{"formula": "OH-terminated anatase TiO2(001) (4.7 terminal OH nm⁻²)", "case": "C atom (bonded to 2 O and C) of intact adsorbed EtCOOH, at a coverage of 0.78/nm²", "xc": "r²SCAN on r²SCAN+rVV10 geometries", "remark": "the real surface's full reconstruction is left out", "Bader atomic charge q(C) in the electronic ground state [e]": 1.63}
{"formula": "zinc-blende GaAs", "sg": "No. 216", "case": "N atom occupying an As lattice site complexed with Ga on the As site, charge 0, spin 1, about Cs symmetry, nucleus: As with 4 Ga at 2.45 to 2.47 Å, 4.02 Å from the atom with the most spin, mean of 2 alike, the lower in isotropic coupling's size of 2 such", "xc": "hybrid DFT (HSE06)", "remark": "the ground state is unsure; the isotropic part lacks core polarization; in a test radical the isotropic part was over 25% off the all-electron value", "⁷⁵As principal hyperfine coupling constant of smallest magnitude [MHz]": 13.9, "intermediate-magnitude principal value of the ⁷⁵As hyperfine tensor [MHz]": 14.5, "⁷⁵As A-tensor principal value A3 (ordered by increasing magnitude) [MHz]": 36.7}
{"formula": "reaction Ir(hfac)(CO)2* → Ir(hfac)(CO)* + CO* on Ir(111) precovered with 5.6 NH per nm²", "case": "1.61 nm² cell, hfac: hexafluoroacetylacetonate", "xc": "harmonic transition-state theory on optB88-vdW//rev-vdW-DF2", "remark": "the same calculation in rev-vdW-DF2 missed its lab check on clean surfaces' barriers; the layer rearranges into a lower form than its reference; the layer has a lower arrangement that the search missed; the barrier may be too high, as the path starts above the reactants' lowest state; counts from the reactant's rearranged layer; the top may be too high, as its layer is in a higher form than the reactant's; the search may have missed a lower arrangement of the layer; may be too fast, as any rise to the separated fragments isn't counted", "log₁₀ of the forward rate constant kf (s⁻¹) at 200 °C": 4.6, "log₁₀ of the forward rate constant kf (s⁻¹) at 300 °C": 6.1, "log₁₀ of the forward rate constant kf (s⁻¹) at 400 °C": 7.2}
{"formula": "gas-phase dissociative ionization e⁻ + SnEt2Cl2 → SnEt2Cl⁺ + Cl + 2 e⁻", "xc": "CCSD(T)//ωB97X-D3(BJ)", "remark": "not checked against measurements", "0 K thermochemical threshold energy [eV]": 10.86}
{"formula": "O interstitial adjacent to the As-terminated In0.5Ga0.5As(001)/Al2O3 interface", "case": "8.6 Å into the In0.5Ga0.5As from interface 1, the upper As-terminated (001) face of In0.5Ga0.5As against Al2O3, bonded to 1 As + 1 Ga at charge 0, bonded to 2 Ga + 2 In at charge -2, Fermi level at the VBM of In0.5Ga0.5As, against O2 molecules", "xc": "DFT (r2SCAN)", "remark": "one site in one model; not checked against measurements", "formation energy, charge state 0 [eV]": -1.26}
{"formula": "cubic BN (F-43m) with Ge on 3.12% of the N sites (2.7×10²¹ cm⁻³)", "case": "periodic array of neutral dopants, at the undoped r2SCAN lattice, site symmetry 3m, no spin-orbit coupling", "xc": "DFT (r2SCAN)", "remark": "not checked against measurements; another form is close in energy, and other methods may prefer it", "shift on doping of the fourth-lowest level into which the valence band edge splits (majority spin) [eV]": 1.776, "spectral weight of the fourth-lowest level into which the valence band edge splits (majority spin) [%]": 15}
{"formula": "clean monoclinic ZrO2(-111)", "case": "ordered monolayer of the carboxylic acid C12H24O3 (R-COOH → RCOO* + H*, R = 11-hydroxyundecyl, H* on a surface anion), 4.51 molecules/nm², 2 per cell", "xc": "rev-vdW-DF2", "remark": "not checked against measurements", "ΔE_rxn per molecule (vs uncoated surface + gas, negative if favourable) [eV]": -2.88, "energy change per unit area on reaction of the gas with the uncoated surface (negative if energy is released) [eV/nm²]": -13.0}
{"formula": "ordered Ga0.875Al0.125As", "sg": "No. 216", "case": "Ir atom occupying an Al lattice site, ordered alloy", "xc": "hybrid DFT (HSE06)", "remark": "spin-orbit coupling matters here, and is left out; less sure for a partly filled d or f shell; a lower state may be missing", "trap level Et − Ev (0/+1) [eV]": 0.62, "trap depth Ec − Et (0/+1) [eV]": 0.87, "trap level Et − Ev (-1/0) [eV]": 0.97, "trap depth Ec − Et (-1/0) [eV]": 0.52}
{"formula": "MoS2", "case": "S recoil, 2H polytype, 3-fold Mo-coordinated, 150-atom supercell at 0 K, r2SCAN+rVV10 lattice constants, recoil ~3° off a bond axis, pointing towards that neighbour, 3° from the nearest bond direction, 47° from the c axis, impact parameter 0.1 Å to the Mo atom 2.4 Å ahead", "xc": "r²SCAN molecular dynamics", "remark": "not checked against measurements", "stored energy of the relaxed damage for a recoil energy of 24.8 eV [eV]": 6.05}
{"formula": "homogeneous gas reaction in which Rh(CH2CHCH2)(CO)2 oxidatively adds SiHCl3 to afford RhH(CH2CHCH2)(SiCl3)(CO)2", "xc": "transition-state theory with Eckart tunneling on PBE0-D3(BJ)//ωB97X-D3(BJ)", "remark": "the same calculation in ωB97M-V missed its lab check on rates; overstated, as the saddle lies below the reactants; may be far slower at low pressure", "decadic logarithm of the reaction rate constant in cm³ per molecule per second at 100 °C in the high-pressure limit": -15.2, "decadic logarithm of the reaction rate constant in cm³ per molecule per second at 200 °C in the high-pressure limit": -15.3, "decadic logarithm of the reaction rate constant in cm³ per molecule per second at 300 °C in the high-pressure limit": -15.4, "decadic logarithm of the reaction rate constant in cm³ per molecule per second at 400 °C in the high-pressure limit": -15.4}
{"formula": "gas-phase dissociation SeH(NEt2)⁺ → Se(NEt2)⁺ + H", "xc": "ωB97M-V//ωB97X-D3(BJ)", "remark": "not checked against measurements; the ion is at best metastable", "0 K dissociation energy [eV]": 2.73}
{"formula": "IrSi", "sg": "No. 62", "case": "added In atom, Ir-site kick-out, with the displaced Ir kept in the cell", "xc": "DFT (r2SCAN)", "q_Bader(In) [e]": 0.88, "local magnetic moment on In [μB]": 0, "relaxation volume ΔV_rel [Å3]": 27.0, "nearest In–Si separation [Å]": 2.64, "nearest In–Ir separation [Å]": 2.65}
{"formula": "gas-phase protolysis TaH3Cp2 + CH3CH2OH → TaH3(CH3CH2O)Cp + CpH", "xc": "ωB97X-D3(BJ)", "ΔS‡ (298 K, 1 bar, singlet path, vs. separated reactants) [J/(mol K)]": -157.2, "ΔZPVE from the separated reactants to the singlet TS [kJ mol⁻¹]": -10.5}
{"formula": "ordered Hf0.5Zr0.5O2", "sg": "No. 4", "case": "Mn atom occupying a Hf lattice site, ordered alloy", "xc": "hybrid DFT (HSE06)", "closest manganese–oxygen distance, charge state +2 [Å]": 1.87, "off-center distance of the Mn dopant, charge state +2 [Å]": 0.39, "closest manganese–oxygen distance, charge state +1 [Å]": 1.87, "off-center distance of the Mn dopant, charge state +1 [Å]": 0.40, "closest manganese–oxygen distance, charge state 0 [Å]": 1.86, "off-center distance of the Mn dopant, charge state 0 [Å]": 0.32}
{"formula": "V2N", "sg": "No. 162", "case": "Au atom occupying a N lattice site, energetically preferred site among the inequivalent ones", "xc": "DFT (r2SCAN)", "remark": "not checked against measurements", "solution energy of Au relative to bulk Au and N2 [eV]": 8.08}
{"formula": "one zirconium atom on an unsupported 1H-MoTe2 monolayer with a pair of tellurium vacancies stacked directly above one another in the two faces", "case": "at its adsorption site", "xc": "r²SCAN+rVV10", "net atomic charge of Zr from Bader analysis [e]": 1.16, "Hirshfeld moment on Zr [μB]": 0.00, "net magnetic moment (spin) [μB]": 0.0, "minimum Zr–Mo separation [Å]": 2.64}
{"formula": "hydroxylated rutile SnO2(110), with 4.7 terminal OH and 4.7 bridging OH per nm²", "case": "surface O atom (bonded to 2 Sn; accepting an H bond from N, accepting an H bond from O; 0.7 Å below the adsorbate-free surface's top heavy atom) beside the adsorbed product of the step (O)2Sn(NMe2)2* + H2O → (O)2Sn(NMe2)(OH)* + HNMe2 (earlier: Sn(NMe2)4 binds at O-H and loses NMe2 as HNMe2, then the grafted group loses NMe2 as HNMe2 to another O-H), coverage 0.78 per nm²", "xc": "PBEsol ΔSCF on r²SCAN+rVV10 geometries", "remark": "its lab check passed, but had no case like this; one NMe2 had taken a further hydrogen beforehand, which the equation doesn't show; the product may have lower forms", "O 1s binding energy (referenced to the vacuum level of the adsorbate-free surface, calibrated to one measured line) [eV]": 535.51, "O 1s CLS relative to the substrate component [eV]": -0.43}
{"formula": "SiMe3Cl adsorbed on 4H-SiC(000-1), with one H on each top C atom", "case": "non-dissociative adsorption, θ = 1.02 nm⁻²", "xc": "r²SCAN+rVV10", "smallest interatomic distance between non-bonded adsorbate Cl and surface H atoms [Å]": 3.00}
{"formula": "wurtzite AlN", "sg": "P63mc", "case": "Os on Al's site, charge -2, spin 3/2, about C3v symmetry, nucleus: Al with 4 N at 1.82 to 1.93 Å, 2.84 Å from the atom with the most spin, mean of 3 alike", "xc": "PBEsol on HSE06 geometries", "quadrupole coupling constant CQ(²⁷Al) [MHz]": -5.85, "site spin magnetisation (Voronoi-cell integration) [electrons]": 0.032}
{"formula": "the aqueous cleavage of the Si-H bond of SiH(SiH3)2-H (a cluster model of silicon) by F⁻", "case": "no further explicit waters, etchant at 1 mol/L, associative path", "xc": "ωB97M-V/SMD//B3LYP-D4", "remark": "this method missed its lab check; with so few waters the separated reactants lie too high, so the etchant seems too reactive", "Eel(adduct intermediate) − Eel(separated reactants) [kJ mol⁻¹]": -51.3, "E_elec(PC) rel. to isolated reactants [kJ mol⁻¹]": 46.2}
{"formula": "amorphous oxide of Ga and Zn in the atomic ratio 5:1", "case": "Ga atom (bonded to 4 O; 3.27 Å from the defect) at an O vacancy with one H 2.1 Å away (charge -1; as H on metal; the missing O was bonded to 3 Ga; the metals nearest to the vacant site are Ga at 1.5 Å, Ga at 1.7 Å, Ga at 2.5 Å, Ga at 3.5 Å and Zn at 3.5 Å)", "xc": "DFT (r2SCAN)", "remark": "such values missed their lab check; a learned potential made the glass; metals trap two of the electrons", "⁷¹Ga C_Q [MHz]": 23.1, "EFG tensor asymmetry": 0.27}
{"formula": "cubic Y2O3", "case": "Zn atom occupying an Y lattice site, Y site with 6 O ligands, mean bond length 2.28 Å, net spin moment 1 μB when the charge is -2 and 0 μB when it is -3", "xc": "hybrid DFT (HSE06)", "remark": "it has rearranged away from the named sites; one charge is never the lowest (negative U)", "trap level Et − Ev (-3/-2) [eV]": 5.14, "trap depth Ec − Et (-3/-2) [eV]": 0.52}
{"formula": "Bi_Mo point defect in suspended monolayer 2H-MoTe2", "xc": "rev-vdW-DF2", "remark": "a lower bound, as the guest's own compounds aren't counted; not checked against measurements", "E^f[D^0] at the Mo-rich limit, with solid Bi as the Bi reservoir [eV]": 3.60, "E^f[D^0] at the Te-rich limit, with solid Bi as the Bi reservoir [eV]": 3.07}
{"formula": "the gas-phase dissociative ionization e⁻ + SbCl2(OSiMe3) → SbCl2⁺ + OSiMe3 + 2 e⁻", "xc": "PBE0-D3(BJ)//ωB97X-D3(BJ)", "remark": "not checked against measurements", "0 K thermochemical threshold energy [eV]": 12.05}
{"formula": "Ti at the Σ9 symmetric tilt GB in fcc Rh with boundary plane (114) and tilt axis [1-10]", "case": "taking the place of rhodium atoms, 0.82 solute atoms per square nanometre", "xc": "PBEsol + Landauer transport", "remark": "the same calculation in r2SCAN missed its lab check on pure metals' clean boundaries; may not be converged", "RA_doped − RA_clean [fΩ m²]": 0.042, "area-normalized resistance [fΩ m²]": 0.461, "mean electron reflectance [%]": 52.1, "Landauer conductance divided by cross-sectional area [×10¹⁵ S/m²]": 1.129}
{"formula": "monolayer CdCl2 on monolayer HfSe2 in antiparallel AbC AcB stacking", "case": "stacking written from the bottom layer up, anion sites capitalized, lattice mismatch fully accommodated by strain", "xc": "rev-vdW-DF2", "remark": "not checked against measurements; sensitive to the choice of valence shells", "interlayer spacing d (between the facing atomic planes) [Å]": 3.059}
{"formula": "TiAl", "sg": "No. 123", "case": "freestanding 1.27-nm-thick (110)-oriented thin film, 4-atom-cell indexing, 9 atomic planes, Al on both surfaces, at 300 K, current ∥ [1-10], decomposed by projection on atomic spheres", "xc": "DFT (r2SCAN)", "remark": "a lower magnetic state may have been missed", "relative contribution of atomic layer 1 from the top (aluminum) to the ballistic conductance [%]": 1.8, "relative contribution of atomic layer 2 from the top (titanium) to the ballistic conductance [%]": 21.6, "relative contribution of atomic layer 3 from the top (aluminum) to the ballistic conductance [%]": 1.0, "relative contribution of atomic layer 4 from the top (titanium) to the ballistic conductance [%]": 24.9, "relative contribution of atomic layer 5 from the top (aluminum) to the ballistic conductance [%]": 1.2}
{"formula": "the reaction SiBr3N(CH3)2* → SiBr2N(CH3)2* + Br* on Si-terminated HfSi(210) (axes b < c < a)", "xc": "harmonic transition-state theory on optB88-vdW//rev-vdW-DF2", "remark": "the same calculation in rev-vdW-DF2 missed its lab check on barriers; the saddle is mainly another motion than the bond's breaking", "log₁₀ of the forward rate constant kf (s⁻¹) at 200 °C": 9.5, "log₁₀ of the forward rate constant kf (s⁻¹) at 300 °C": 9.8, "log₁₀ of the forward rate constant kf (s⁻¹) at 400 °C": 10.1, "log10 of the reaction probability per gas-surface collision at 300 °C": 0.0}
{"formula": "amorphous oxide of In and Zn in the atomic ratio 5:1", "case": "In atom (bonded to 5 O at 2.03 to 2.25 Å), pristine structure from quench run 3", "xc": "HSE06 on r²SCAN geometries", "remark": "such values missed their lab check, which had only other elements; a learned potential made the glass", "¹¹⁵In quadrupolar coupling constant C_Q [MHz]": 302}
{"formula": "reconstructed variant of F-bearing amorphous SiO2", "case": "recoil ejection of SiF from the surface, E_recoil = 23.14 eV applied to SiF as a whole along the outward surface normal, 3 Si-O surface bonds, Si 1.22 Å below the topmost atom, 1.45 nm² cell, 0 K, single trajectory, desorbing fragment = kicked atoms and any ligands dragged along, minus those lost", "xc": "r²SCAN molecular dynamics", "remark": "a learned potential made the glass", "perpendicular kinetic energy of the ejecting fragment, t = 5.57 fs [eV]": 20.16, "perpendicular kinetic energy of the ejecting fragment, t = 11.29 fs [eV]": 15.23, "perpendicular kinetic energy of the ejecting fragment, t = 18.46 fs [eV]": 10.39, "perpendicular kinetic energy of the ejecting fragment, t = 26.48 fs [eV]": 7.37, "perpendicular kinetic energy of the ejecting fragment, t = 37.3 fs [eV]": 4.30, "perpendicular kinetic energy of the ejecting fragment, t = 50.9 fs [eV]": 2.31}
{"formula": "amorphous In-Ga-Zn oxide (In:Ga:Zn = 10:1:1)", "case": "In atom (bonded to 5 O; 2.84 Å from the defect) at interstitial H (charge +1; as a hydroxyl; nearest metals In at 2.5 Å, In at 2.6 Å, In at 2.6 Å, In at 2.8 Å and In at 3.1 Å)", "xc": "DFT (r2SCAN)", "remark": "not checked against measurements; a learned potential made the glass; includes a lasting rearrangement of the glass; without the cell's charged background, about 0.2 eV higher per unit of positive charge; with the core hole its sign may differ", "In 1s binding energy shift without final-state effects, relative to the In average in the defect-free film [eV]": 0.28, "initial-state ΔBE(In 1s) vs. the same atom without the defect [eV]": 0.02}
{"formula": "the reaction Zr(CH3)2(Cp)* → Zr(CH3)2* + (Cp)* on Al-terminated D023-ZrAl3(110)", "xc": "r²SCAN+rVV10//rev-vdW-DF2", "remark": "this method puts whole depositions too far uphill", "energy of reaction with all species adsorbed separately [eV]": 0.69}